formula & case & theory & remark & length of the new O-Zr bond in the product [Å] \\
\hline
hydroxylated monoclinic ZrO2(-111), with 4.5 bridging OH per nm² & reaction C2H5O* + H2O → EtOH + OH* at a full inhibitor layer of ethanol (bound by EtOH + OH* → C2H5O* + H2O; 4.5 per nm²), 1.33 nm² cell & r2SCAN+rVV10 & other bonds change too & 2.18 \\